DFT results

TiPtSi [F-43m] was studied in GW (G₀W₀@PBEsol), where its calculated minimum direct energy gap equals 2.285 eV.
ordered In0.5Ga0.5P0.5Sb0.5 [Ima2] was studied in PBEsol (remark: doubtful: it includes the strain energy of another functional's geometry), where its E_f equals -0.12 eV per atom.